Formula & Symmetry & Case & Theory & Remark & Result \\
\hline
pristine RuAl(110) & - & ordered monolayer of the alcohol C18H38O (R-OH → RO* + ½ H2, R = octadecyl), molecular coverage 5.32 nm⁻², 2 per periodic cell & r2SCAN+rVV10 on rev-vdW-DF2 geometries & not checked against measurements; r2SCAN+rVV10's magnetism here may be an artefact & reaction energy per molecule (from the uncoated surface and the gas, negative if favourable) -2.57 eV; work function of the uncoated surface 4.81 eV \\
non-crystalline Ga-Zn oxide of metal composition Ga:Zn = 1:1 & - & O atom (bonded to 1 Ga and 3 Zn; 3.87 Å from the defect) at interstitial H (charge +1; as a hydroxyl; nearest metals Ga at 2.4 Å, Zn at 2.7 Å, Ga at 2.8 Å, Zn at 2.8 Å and Ga at 3.4 Å) & HSE06 on r2SCAN geometries & such values missed their lab check; a learned potential made the glass & quadrupole coupling C_Q of ¹⁷O -2.95 MHz \\
amorphous Ga-Zn oxide (Ga:Zn = 2:1) & - & Ga atom (neighbours O at 1.80, 1.86 and 1.92 Å; H at 1.65 Å; nearest metal Zn at 3.06 Å; 1.65 Å from the defect) at an O vacancy holding one H (charge +1; as H on metal; the missing O was bonded to 2 Ga and 1 Zn; nearest metals Zn at 1.9 Å, Ga at 2.0 Å, Ga at 2.5 Å, Ga at 3.1 Å and Ga at 3.2 Å) & HSE06 on r2SCAN geometries & such values missed their lab check; a learned potential made the glass & quadrupole coupling C_Q of ⁷¹Ga -22.3 MHz; field-gradient asymmetry η 0.88 \\
surface reaction Ru(acac)2(CO)2* -> Ru(CH3C(O)CHC(CH2)O)(acac)(CO)2* + H* on the (0001) surface of Ru precovered with 4.4 C2H5 per nm² & - & 1.59 nm² cell, acac: acetylacetonate & rev-vdW-DF2 & this method missed its lab check on clean surfaces' barriers; the layer rearranges into a higher form than its reference, and a lower one may exist; the search may have missed a lower arrangement of the layer; any barrier to entering the layer is left out & energy of the transition state relative to the gas-phase reactant -1.42 eV \\
H2 on the (111) surface of rhodium precovered with 11.9 fluorine atoms per nm² & - & cell cross-section 1.01 nm^2 & RPBE//rev-vdW-DF2 & a rough estimate, and no saddle & energy to press the molecule through the layer, relative to the gas 0.50 eV \\
amorphous In-Ga oxide (In:Ga = 1:2) & - & In atom (bonded to 5 O at 2.06 to 2.21 Å), defect-free, quenched sample 3 & HSE06 on r2SCAN geometries & such values missed their lab check, which had only other elements; a learned potential made the glass & quadrupole coupling C_Q of ¹¹⁵In -124 MHz \\
gallium-doped cubic ZnS (space group F-43m), 6.25% Zn-site substitution, 1.6×10²¹ cm⁻³ & - & neutral dopants in a periodic supercell, undoped r2SCAN lattice parameters, without SOC & HSE06 on r2SCAN geometries & not checked against measurements; one dopant per cell can't show mixed charge states & number of free carriers per dopant in the host's bands 0.00 \\
monoclinic HfO2 & P2_1/c & iron at an interstitial site (Fe_i), net spin moment: 3 μB for charge +3, 4 μB for charge +2 & HSE06 & a lower electronic state was found; such barriers missed their lab check, and real ones can be far lower & Marcus capture barrier (electron capture at charge +3) 1.21 eV \\
TiF4/C54-TiSi2(111) (Si termination, H precoverage 17.6 nm⁻²) & - & cell cross-section 1.36 nm^2 & rev-vdW-DF2 & the surface itself rearranges; the layer has a lower arrangement that the search missed; the search may have missed a lower arrangement of the layer; may include a further rebuilding of the surface & net Bader charge on the adsorbate -0.05 e; work function change on adsorption 0.06 eV; highest harmonic wavenumber of the adsorbate 768 cm-1 \\
Si32P4O74 model of phosphosilicate glass with one phosphorus atom per eight silicon atoms & - & one NO molecule, at one cell's bottleneck, in a ring of 6 Si, 2 P and 8 O atoms, centred 1.5 Å from the nearest atom of the undisturbed glass, closest contact N to O 2.16 Å & rev-vdW-DF2 on r2SCAN+rVV10 geometries & not checked against measurements; the glass is a bond-switching model; the search can miss sites where the gas takes an electron or reacts & barrier to permeation (highest point of the easiest path through the glass, relative to the free gas) 0.87 eV; barrier to diffusion (highest point of the easiest path through the glass, relative to the lowest site) 1.13 eV \\
fluorinated rutile TiO2(110), with 5.2 terminal F and 5.2 bridging F per nm² & - & band of the Ti-F stretch of F bonded to Ti (one mode per cell), supercell cross-section 1.1 nm² & rev-vdW-DF2 & not checked against measurements; one of several forms of this termination & infrared intensity (per cell, field normal to the surface) 330 km/mol \\
Rh-for-N substitution at one site 2.1 Å below the TiN(100) surface & - & - & RPBE on rescaled rev-vdW-DF2 geometries & the same calculation in rev-vdW-DF2 missed its lab check on pure metals & substitution energy (Rh taken from solid Rh, N returned to gaseous NH3 minus 3/2 H2) 5.14 eV; segregation energy (from the like site 4.3 Å deep, negative if this site is favored) -0.26 eV \\
rock salt ZnO with S on 2.08% of the anion sites & - & Zn48O47S supercell, cell shape and volume relaxed to zero stress & r2SCAN+rVV10 & - & effective coordination number of Zn 5.9; mean bond length of Zn 2.133 Å; effective coordination number of O 6.0; mean bond length of O 2.131 Å; effective coordination number of S 6.0; mean bond length of S 2.296 Å \\
gas-phase reaction Hf(CH3O)2(OH)2 + H2O → Hf(CH3O)(OH)3 + CH3OH & - & - & ωB97X-D3(BJ) & - & Hf-O distance (new bond in the first product) 1.94 Å; Hf-O Mayer bond order (new bond in the first product) 0.99; Hirshfeld charge on the Hf in the first product 0.88 e; H-O distance (new bond in the second product) 0.96 Å; H-O Mayer bond order (new bond in the second product) 0.98 \\
beta-Ga2O3 & C2/m & Fe on Ga's site next to Zr on Ga's site, in its lowest form at each charge & HSE06 & not checked against measurements & transition level above valence band (+1/0) 3.17 eV; pressure coefficient of the transition level's height above the valence band (+1/0) 18 meV/GPa; pressure coefficient of the transition level's depth below the conduction band (+1/0) 28 meV/GPa \\
amorphous Si:H at 10 at.% H concentration (cell composition H12Si108) & - & one Xe atom, at one cell's bottleneck, in a ring of 16 Si atoms, centred 1.33 Å from the nearest atom of the undisturbed glass, closest contact Xe to H 2.43 Å & r2SCAN+rVV10 & not checked against measurements; a learned potential made the glass & barrier to permeation (highest point of the easiest path through the glass, relative to the free gas) 3.22 eV; barrier to diffusion (highest point of the easiest path through the glass, relative to the lowest site) 2.60 eV; zero-point correction to the barrier to permeation 0.02 eV \\
α-AlF3(11-20) surface & - & reaction Al* + 3 F* + 2 C2H6(g) → Al vacancy + AlF(C2H5)2(g) + 2 HF(g) at a top Al atom (originally bonded to 5 F), 1.39 nm^2 surface supercell & r2SCAN+rVV10 & this method missed its lab check on which materials etch & overall reaction energy per atom removed 8.29 eV \\
Ga vacancy point defect near the junction of GaN(0001) and Al0.5Ga0.5N lattice-coherent with it in the plane & - & in GaN, 3.6 Å from interface 1 (GaN (0001), Ga face, against Al0.5Ga0.5N), 4 N neighbours & HSE06 & one site in one model; this method missed its lab check & isotropic N-14 hyperfine coupling of the atom with the most spin (charge state 0) 12.2 MHz \\
clean GaAs(001)-c(4×4)β surface & - & reaction H2Se(g) → SeH* + H* (dissociative adsorption) at the two atoms of one dimer (bare As and bare As), middle dimer in its block, cell area 1.28 nm² & transition-state theory on r2SCAN+rVV10 & this method missed its lab check on barriers & log10 of the rate of crossing the barrier in s⁻¹ (from the gas at 1 Torr, per free site, 400 °C) -3.8; log10 of the rate of crossing the barrier in s⁻¹ (from the gas at 1 Torr, per free site, 550 °C) -2.5; log10 of the rate of crossing the barrier in s⁻¹ (from the gas at 1 Torr, per free site, 700 °C) -1.7; log10 of the rate constant of crossing the barrier in s⁻¹ (from the adsorbed state, 400 °C) 4.0 \\
Ag atom inserted into amorphous Si4O5N2 & - & charge state 0, averaged over cells & HSE06 on r2SCAN geometries & not checked against measurements; a learned potential made the glass; charge or spin leaves the guest in some cells & barrier to migrate 10 Å from its lowest site 1.93 eV \\
Cu & Fm-3m & periodically ordered alloy containing 1 Cd_Cu per 16 Cu lattice sites, Cu15Cd, neutral, Im-3m symmetry & PBEsol & - & mean lattice constant a (of the host's cell) 3.615 Å \\
aqueous cleavage of the Si-O bond of Si(OH)3-OAs(OH)2 (a cluster model of arsenic-doped oxide) by HF with H3PO4 & - & explicit solvation by 3 extra waters, 1 molar etchant in preassociated form, associative channel & PBE0-D3(BJ)/SMD//B3LYP-D4 & this method missed its lab check & Gibbs energy barrier at 25 °C (largest rise from the reactants or any minimum reached first) 47.3 kJ/mol; log10 of the Eyring rate per bond in s⁻¹ (25 °C, 1 mol/L of preassociated etchant) 4.5 \\
amorphous GeSe & - & reaction Ge-Se + HF → Ge-F + H-Se of one molecule with one Ge-Se bond, at one 2.55 Å bond picked for a low transition state, with the attacked Ge bonded to 2 Se, and the leaving Se to 2 Ge at an angle of 107° to the bond & r2SCAN+rVV10 & a learned potential made the glass; the attacked bond doesn't fully break & zero-point correction to the transition-state energy (relative to the free gas and the empty glass) -0.07 eV; zero-point correction to the reaction energy (from the free gas and the empty glass) -0.01 eV \\
AlN in the NaCl (B1) structure containing 12.5% beryllium and 12.5% germanium on the metal sites & - & stress-free, Al36Be6Ge6N48 SQS supercell, one configuration & HSE06 on r2SCAN+rVV10 geometries & not checked against measurements & highest filled level relative to the wurtzite phase's (aligned at the anions) 0.17 eV; lowest empty level relative to the wurtzite phase's (aligned at the anions) -0.05 eV \\
alpha-cristobalite SiO2 (101) surface carrying 4.9 × 10¹⁴ single silanols/cm² & - & band of the torsion of OH bonded to Si (mixed with the bend of OH bonded to Hf; one mode per cell) at the reacting site after the step O-HfI3* + H2O → O-HfI2(OH)* + HI (earlier: HfI4 binds at O-H and loses I as HI), supercell cross-section 1.6 nm² & rev-vdW-DF2 & not checked against measurements; the product may have lower forms; less sure, as it couples to atoms that were held & infrared intensity (per cell, field normal to the surface) 4.1 km/mol \\
ZrSiO4 & I4_1/amd & manganese at an interstitial site (Mn_i) & DD-RSH-CAM & a lower state may be missing; this method missed its lab check & highest stable charge 4 e \\
HCOOH* → CHOH* + O* on acac-precovered Ir(111) (1.9 acac/nm²) & - & 1.61 nm² cell, acac: acetylacetonate & rev-vdW-DF2 & not checked against measurements & reaction energy (each species adsorbed separately) 0.11 eV \\
Si–O bond cleavage of Si(CH3)3–OSi(OH)3 by H3PO4 together with H3O⁺ in aqueous solution (cluster model of a silylated oxide or low-k dielectric film) & - & explicit solvation by 3 extra waters, 1 molar etchant in preassociated form, direct channel, not via an adduct & ωB97M-V/SMD//B3LYP-D4 & this method missed its lab check & gas-phase electronic part of the Gibbs energy barrier at 25 °C -14.4 kJ/mol; continuum solvation part of the Gibbs energy barrier at 25 °C 37.4 kJ/mol; zero-point part of the Gibbs energy barrier at 25 °C 16.2 kJ/mol; thermal enthalpy part of the Gibbs energy barrier at 25 °C -1.8 kJ/mol \\
Ge(111), with one H on each top Ge atom, after replacing 2.4 H per nm² by F & - & removal of one surface atom as GeF2(g), 1.25 nm² cell & r2SCAN+rVV10 & not checked against measurements; an upper bound & removal energy (at the easiest site found, with any ligands taken from the surface) 4.14 eV \\
isolated Au adatom at the B-type step (triangular microfacet) on Re(0001) & - & - & transition-state theory on r2SCAN+rVV10 & this method missed its lab check on barriers & rate per path of descending the step by a hop (25 °C) 2.2e+10 s⁻¹ \\
beta-Si3N4 (0001) surface bearing 6.0 NH2 and 6.0 NH per nm² & - & etch step (*N)2(*NH)SiF + HF(g) → (*N)2SiF2···*NH2 (HF adding across the Si-N back bond (to *NH), with a neighbouring group of the surface as the proton's relay), 1.50 nm^2 surface supercell & rev-vdW-DF2//r2SCAN+rVV10 & r2SCAN+rVV10 missed its lab check on barriers; a higher saddle may lie on the way; other bonds change too & activation barrier (from the adsorbed state) 1.32 eV; transition-state energy (relative to the separated reactants) 0.58 eV \\
three-Ga-backed As dangling-bond trap near the HfO2-on-GaAs(110) interface & - & 1.2 Å into the GaAs from interface 2, the lower (110) face of GaAs against HfO2, total charge +1, reaction: As-H → bare As + H in a nearby bond & r²SCAN & one path at one site in one model; the bonds that change differ from those named; a carrier stays in the bands, so the reacting atoms have another charge; not checked against measurements & forward barrier 1.37 eV; reverse barrier 1.38 eV; reaction energy (final less initial state) -0.01 eV \\